First-principles data

At the DFT-PBEsol level, tetragonal scandium manganese lead silicide Sc4Mn4PbSi3 in I4mm (magnetic moments reversed on every other (101) plane) shows a DOS within ~0.4 eV of EF of 0.845 states/eV per atom, a maximum atom-resolved spin moment of 0.914 Bohr magnetons and an energy difference ΔE with respect to the ferromagnetically initialised state of -0.43 meV per Mn atom.
According to PBEsol+U, orthorhombic LaPdAl intermetallic in Pnma has a DOS within ~0.4 eV of EF of 0.520 states/eV per atom.